Calculations on the complex formed by the oxygen vacancy and hafnium-site tungsten in monoclinic HfO2 (space group P2_1/c) (4-fold Hf-coordinated O site, mean distance 2.20 Å, total magnetic moment 2 μB for q = +2 and 1 μB for q = +1, metastable configuration for q = +2) with r2SCAN + one-dimensional multiphonon theory with HSE06 coupling (remark: other routes probably dominate; such values missed their lab check badly, and real capture can be far faster) yield an electron capture cross-section σ_n at room temperature via direct multiphonon emission, defect charge q = +2 before capture of 4.3e-19 cm². Calculations on Fe on Si's site in 4H-SiC (space group P63mc) (on the hexagonal site of Si, net spin 3 μB at charge +1 and 4 μB at charge 0) with r2SCAN + one-dimensional multiphonon theory with HSE06 coupling (remark: the spin is unsure; a lower electronic state was found; the carrier changes its orbital on the way; from an extrapolated curve; such values missed their lab check badly, and real capture can be far faster) yield a direct MPE hole capture cross section at room temperature (initial charge 0) of 1.2e-14 cm². With HSE06 + one-dimensional multiphonon theory, we obtain for the complex formed by the oxygen vacancy and aluminum-site yttrium in corundum (Al2O3) (total magnetization (μB): 1 for q = -1, 0 for q = -2) (remark: the spin is unsure; such values missed their lab check badly, and real capture can be far faster) an electron capture cross-section σ_n at room temperature via direct multiphonon emission, defect charge q = -1 before capture of 1.1e-20 cm², an electron capture cross-section σ_n at 150 K via direct multiphonon emission, defect charge q = -1 before capture of 9e-22 cm², an electron capture cross-section σ_n at 450 K via direct multiphonon emission, defect charge q = -1 before capture of 4.9e-20 cm², an electron trapping coefficient at room temperature via direct multiphonon emission, trap charge state -1 prior to capture of 2e-13 cm³/s and a local Arrhenius activation energy of the electron-capture cross-section σ_n at about 300 K, trap charge -1 before capture of 0.10 eV. With HISS + one-dimensional multiphonon theory with HSE06 coupling, we obtain for oxygen-site arsenic in wurtzite ZnO (space group P6_3mc) (total spin moment of 0 μB in the +5 charge state and 1 μB in the +4 charge state, with a metastable structure in the +5 charge state) (remark: it has rearranged away from the named sites; one charge is never the lowest (negative U); the same atoms are lower as another defect; an unsure charge correction; one vibration describes it poorly; from an extrapolated curve; other routes probably dominate; such values missed their lab check badly, and real capture can be far faster) an electron capture cross-section σ_n at room temperature via direct multiphonon emission, defect charge q = +5 before capture of 9.5e-15 cm². With r2SCAN + one-dimensional multiphonon theory with HSE06 coupling, we obtain for the complex formed by substitutional tellurium and substitutional arsenic in diamond cubic Si (space group Fd-3m) (total magnetization (μB): 1 for q = +2, 0 for q = +1) (remark: it has rearranged away from the named sites; the pair isn't bound at some charges; one vibration describes it poorly; one charge would lose its carrier to a band; such values missed their lab check badly, and real capture can be far faster) a direct MPE hole capture cross section at room temperature (initial charge +1) of 9.2e-20 cm².